Computed values

1. monoclinic As4Se2S3 in No. 15, uniaxially strained by -1.2% along [100]: HSE06+D3(BJ) (remark: doubtful) hole mass (harmonic mean over directions) 0.466 m_e